First-principles data

We ran a learned potential, on a structure that the potential relaxed and DFT didn't on LiB2C5N (space group Pnma, #62) and found that its volume of the MLFF-optimized structure without DFT optimization is 8.86 Å³ per atom, its MLFF formation energy E_form of the MLFF-optimised structure without DFT re-optimisation is -0.346 eV/atom and its ΔE_MLIP vs. competing phases (MLIP-relaxed, not DFT-relaxed) is 107 meV/atom. We ran a learned potential, on a structure that the potential relaxed and DFT didn't on Sn2Ga2Tl4Te7 (space group I4/mcm, #140) and found that its volume of the MLFF-optimized structure without DFT optimization is 31.71 Å³ per atom, its MLFF formation energy E_form of the MLFF-optimised structure without DFT re-optimisation is -0.234 eV/atom and its ΔE_MLIP vs. competing phases (MLIP-relaxed, not DFT-relaxed) is 135 meV/atom.